the aqueous cleavage of the Si-N bond of Si(CH3)(OH)2-NHSiH3 (a cluster model of SiCN) by HF2⁻ with NH4⁺, 3 further explicit waters, etchant at 1 mol/L, its parts already together, associative path by ωB97M-V/C-PCM//B3LYP-D4 (remark: this method missed its lab check; the change with temperature is unreliable; ωB97M-V's Si-N barriers are far below those from measured etch rates) -> log₁₀(k$_{TST}$/s⁻¹) per bond (80 °C, [preassociated etchant] = 1 M) 0.7
NaCl-type AlN with 8.33% Mg and 4.17% V substitution on the cation sublattice, fully relaxed, single Al$_{42}$Mg$_{4}$V$_{2}$N$_{48}$ SQS by r2SCAN (remark: the same calculation in r2SCAN+rVV10 missed its lab check) -> energy difference from the wurtzite phase, E − E$_{wurtzite}$ 302.9 meV per formula unit
InAl3P4 (P-43m), Ce on In's site, an ordered alloy by r2SCAN -> closest cerium–phosphorus distance, charge state +1 2.65 Å, magnitude of the Ce displacement from its lattice site for defect charge +1 0.06 Å, closest cerium–phosphorus distance, charge state 0 2.72 Å, magnitude of the Ce displacement from its lattice site for defect charge 0 0.04 Å
Sr,Mo co-doped antipolar orthorhombic Pbca ZrO$_{2}$ with 3.12% Sr and 3.12% Mo on the cation sites, fully relaxed, single Zr$_{30}$SrMoO$_{64}$ SQS by r2SCAN+rVV10 -> effective coordination number around Sr 6.8, average bond distance of Sr to its bonded neighbors 2.397 Å, effective coordination number around Zr 6.7, average bond distance of Zr to its bonded neighbors 2.148 Å, effective coordination number around Mo 6.3, average bond distance of Mo to its bonded neighbors 1.975 Å
amorphous ZrO$_{2}$ MIM capacitor with Pt(111) electrodes, O atom (bonded to 4 Zr at 2.07 to 2.43 Å; 3.7 Å into the amorphous ZrO2 from the electrode's outer plane) in a stack by LAK ΔSCF on r2SCAN geometries (remark: atoms' shifts narrowly missed their lab check; one small model of the interface; the shift's zero is unsure by a few tenths of an eV) -> O 1s core-level shift with respect to the mean binding energy in a-ZrO$_{2}$ 3–5.5 Å from the metal 0.90 eV
N replacing O, plus added H, near the interface of an amorphous SiO$_{2}$ layer on amorphous InGaZnO$_{4}$, 6.3 angstroms inside the InGaZnO$_{4}$ (amorphous) from interface 2 by r2SCAN (remark: one site in one model; a metastable level in HSE06; the glass itself may hold the carrier; includes a wider rearrangement of the stack; an unsure charge correction; the same calculation in HSE06 missed its lab check) -> +2/+1 CTL referenced to the VBM of amorphous InGaZnO$_{4}$ 1.44 eV
Si(001)-2×1, otherwise clean, reaction Br* + H* → HBr(g) (recombinative desorption) at facing atoms of two dimer rows (Si-Br and Ge-H), calculated in a cell of 2.36 square nanometers by rev-vdW-DF2//r2SCAN+rVV10 (remark: r2SCAN+rVV10 missed its lab check on barriers; a state with two lone dangling bonds may have a lower, spin-polarized form; no saddle was found) -> activation energy E$_{a}$ 1.87 eV
fluorinated anatase TiO2(001), with 4.7 terminal F per nm², etch step *TiF + *O + HF(g) + HF(g) → *TiF-F + *O-H + HF(g) (HF splitting its H-F bond over TiF and O, with a second HF as the proton's relay), 1.28 nm² cell by r2SCAN+rVV10 (remark: not checked against measurements; a higher saddle may lie on the way; the saddle covers only a later part of the step) -> forward activation barrier starting from the adsorbed reactant 0.49 eV, E$_{TS}$ relative to the separated reactants -0.93 eV, overall barrier including desorption (largest rise from any state to a later one) 0.73 eV
otherwise H-covered Ge(001)-2×1 under +1.5% in-plane strain, reaction B2H6(g) → BH3* + BH3(g) (dissociative adsorption) at the two atoms of one dimer (bare Ge and bare Ge), cell cross-section 2.64 nm² parallel to the surface by r2SCAN+rVV10 -> B–Ge distance for the bond formed in the reaction, in the product 2.22 Å
gas-phase dissociative ionization e⁻ + Ta(NtBu)(NMe2)3 → Ta(NtBu)(NMe2)2 + NMe2⁺ (rearranged) + 2 e⁻ by B2GP-PLYP-D3(BJ)//ωB97X-D3(BJ) (remark: not checked against measurements) -> thermodynamic energy threshold E$_{thr}$ at 0 K 9.85 eV
Ti2AlC (P63/mmc), Ga migration by the interstitial mechanism by r2SCAN -> magnetic moment of Ga at the transition state 0 μ_B, relaxation volume at the saddle point 10.7 Å³, minimum Ga-Al distance at the transition state 2.32 Å, minimum Ga-Ti distance at the transition state 2.61 Å
bare Rh(111) surface, N atom (in NH; bonded to H, and to 3 Rh of the surface) of the adsorbed product of the step NH2* → NH* + H* (earlier: NH2 is adsorbed alone), adsorbed at an areal density of 1.01/nm² by PBEsol ΔSCF on r2SCAN+rVV10 geometries (remark: the product may have lower forms) -> N 1s core-level binding energy (CLBE, Fermi-level reference, aligned to one measured peak) 397.86 eV